First-principles data

PBE0+D3(BJ) predicts that ordered ZnS0.8Se0.2 (space group R3m) has a computed minimum vertical band gap of 3.256 eV.
PBE0 gives ZnCd5S5Se (space group P31m) a computed minimum vertical band gap of 2.866 eV.